{"compound": "zircon-type ZrSiO4", "system": "(Vac_{O}–N_{O}) defect complex, charge +3, atom: Zr with 6 O at 2.04 to 2.32 Å and 1 N at 2.38 Å, 2.4 Å from the defect", "method": "PBEsol ΔSCF on r2SCAN geometries", "remark": "such values missed their lab check, which had only other elements", "EB(Zr 3d) − EB(Zr 3d, perfect crystal) [eV]": 0.91}
{"compound": "ordered Hf0.5Zr0.5O2", "space_group": "Pc", "system": "(Vac_{O}–Ta_{Hf}) defect complex, polar orthorhombic phase, Hf and Zr in alternate (001) planes, charge -1, on the O site with 2 Hf at 2.12 to 2.24 Å and 2 Zr at 2.15 to 2.26 Å, atom: Zr with 6 O at 2.06 to 2.27 Å, 2.1 Å from the defect", "method": "PBEsol ΔSCF on r2SCAN geometries", "remark": "such values missed their lab check, which had only other elements", "EB(Zr 3d) − EB(Zr 3d, perfect crystal) [eV]": -1.70}
{"compound": "monoclinic hafnium oxide", "space_group": "P2_1/c", "system": "(Zr_{Hf}–F_{O}) defect complex, charge -1, on the O site with 3 Hf at 2.04 to 2.14 Å, atom: Zr with 6 O at 2.10 to 2.30 Å and 1 F at 2.26 Å, part of the defect", "method": "r2SCAN ΔSCF", "remark": "such values missed their lab check, which had only other elements", "ΔEB(Zr 3d) relative to Zr_Hf (q = 0) [eV]": -2.42, "initial-state contribution to the Zr 3d core-level shift relative to substitutional Zr on the Hf site in charge state 0 [eV]": -1.31, "final-state relaxation contribution to the Zr 3d BE shift (reference: Zr on the Hf sublattice at charge 0) [eV]": -1.11}
{"compound": "monoclinic zirconia", "system": "(La_{Zr}–C_{O}) defect complex, charge +3, on the O site with 3 Zr at 2.05 to 2.16 Å, atom: Zr with 6 O at 2.09 to 2.22 Å and 1 C at 2.47 Å, 2.3 Å from the defect", "method": "HSE06 ΔSCF on r2SCAN geometries", "remark": "such values missed their lab check, which had only other elements", "EB(Zr 3d) − EB(Zr 3d, perfect crystal) [eV]": 0.55}